DFT results

Ti4Ni2O (Fd-3m), Fe substituting for Ni, 1 in 8 by DFT-r2SCAN => density of electronic states g(E) within roughly 0.4 eV on either side of the Fermi level 0.784 states/eV per atom, spin polarization near E_F 19.64 %, total magnetic moment per cell 8.725 μ_B, max. atomic spin moment m_s 1.994 μ_B
tetragonal FePd3 (I4/mmm), neutral V_Pd center (site 1 of 3), 32-atom host supercell by DFT-PBEsol => density of electronic states g(E) within roughly 0.4 eV on either side of the Fermi level 0.875 states/eV per atom, spin polarization near E_F -40.27 %, total magnetic moment per cell 33.37 μ_B, max. atomic spin moment m_s 3.314 μ_B
orthorhombic BrCa2Cl4Cs4I3 (Amm2) by DFT-r2SCAN => atomic volume 40.5 Å3/atom
BaSb2Zn2, (100)-oriented film, about 13 Å thick, orientation given in the ordered crystal's axes, with mercury in place of the outermost zinc by DFT-r2SCAN => work function Φ 4.27 eV
monoclinic C2N2Ti3V (Cm) by r²SCAN+D3(BJ)-ATM => density of electronic states g(E) within roughly 0.2 eV on either side of the Fermi level 0.416 states/eV per atom
tetragonal N3YZr2 (I4/mmm), (001) facet, 20.9-Å-thick slab by DFT-PBEsol => density of electronic states g(E) within roughly 0.2 eV on either side of the Fermi level 0.232 states/eV per atom
Ir3Co5Ni2 (P3m1), Au substituting for Ir (next to 9 Ir and 3 Ni), 16.7% Au by DFT-r2SCAN => density of electronic states g(E) within roughly 0.4 eV on either side of the Fermi level 0.931 states/eV per atom, spin polarization near E_F -44.48 %, total magnetic moment per cell 23.04 μ_B, max. atomic spin moment m_s 2.084 μ_B
Ta2Nb2MoP5 (P-6m2), neutral Ta interstitial, 30-atom cell by r²SCAN+SOC => density of electronic states g(E) within roughly 0.4 eV on either side of the Fermi level 0.356 states/eV per atom
monoclinic Be2Se3TeZn2 (Pm) by PET-MAD-S 1.6+D3(BJ) (machine-learned potential) => transverse sound velocity v_t of the polycrystalline aggregate 2.684 km s⁻¹, Debye temperature (elastic) 322.9 K
orthorhombic MoNb2Te16V4W (Amm2) by PET-OMat-S (machine-learned potential) (remark: doubtful: it includes the strain energy of another functional's geometry) => ΔE_mix vs. Pmm2 V2NbMoTe8 and Pmm2 V2NbWTe8 1.165 meV/atom
tetragonal Ir3MgZr2 (P4/mmm), (110) facet, 9.3-Å-thick slab by rMS-RPBEl => density of electronic states g(E) within roughly 0.2 eV on either side of the Fermi level 0.351 states/eV per atom
monoclinic Hf2Se8TaZr (Pm) by r²SCAN+D3(BJ) => atomic volume 24.3 Å3/atom
orthorhombic Bi4S5Te (Pmn21) by r²SCAN+D3(BJ) => E_f -0.43 eV atom⁻¹
orthorhombic Ge3Pd2 (Pnma), Co_Pd center (6-fold site), dopant: Co, 12.5% by DFT-PBEsol => density of electronic states g(E) within roughly 0.4 eV on either side of the Fermi level 0.310 states/eV per atom
tetragonal Pd4Si2Sr (P42/mnm), (001) facet, 7.5-Å-thick slab by r²SCAN+SOC => work function Φ 3.53 eV
Hf2InC MAX phase (P63/mmc), neutral Hf vacancy, 32-atom cell by DFT-r2SCAN => density of electronic states g(E) within roughly 0.4 eV on either side of the Fermi level 0.399 states/eV per atom
monoclinic Ca5MgS6 (C2/m) by DFT-HSE06 => hole eff. mass (directional harmonic avg.) 0.498 m_e
cubic AlCo4Sc (F-43m), Ni_Co center, 1-in-16 replacement by DFT-PBEsol => density of electronic states g(E) within roughly 0.4 eV on either side of the Fermi level 1.193 states/eV per atom, spin polarization near E_F -39.65 %, total magnetic moment per cell 11.58 μ_B, max. atomic spin moment m_s 0.920 μ_B
Hf8Ga2C3N3 (P-3m1), neutral Hf vacancy (next to 3 N), 48-atom cell, from the pure elements by BLYP (remark: doubtful: it includes the strain energy of another functional's geometry) => ΔE_f 2.12 eV
Sc2Pt9Ni (P4/mmm), Au substituting for Pt (site 1 of 4), 1 in 18 by DFT-r2SCAN => density of electronic states g(E) within roughly 0.4 eV on either side of the Fermi level 0.822 states/eV per atom, spin polarization near E_F -15.76 %
rhombohedral AlCa2Rh (R3m) by DFT-r2SCAN => calculated band gap 0.00 eV
Zr6RhBi2 (P-62m), Pb substituting for Bi, 1 in 6 by TM => density of electronic states g(E) within roughly 0.4 eV on either side of the Fermi level 0.899 states/eV per atom
LaScNiP2 (P63mc) by DFT-PBEsol => density of electronic states g(E) within roughly 0.2 eV on either side of the Fermi level 0.152 states/eV per atom, Hill-averaged shear modulus G_H 70.93 GPa, Young's modulus (Voigt–Reuss–Hill average) 176.6 GPa, elastic stiffness constant C11 206.4 GPa, elastic stiffness constant C12 80.44 GPa, elastic stiffness constant C13 69.11 GPa
monoclinic CoCu2O5Si (C2/m), Cr_Co center, 1-in-4 replacement by DFT-r2SCAN => unit-cell edge length a 9.409 Å, lattice parameter b 6.221 Å, unit-cell parameter c 7.982 Å, average distance from the impurity site to the 6 nearest atoms 2.018 Å, ΔV/V (per-atom volumes) 0.693 %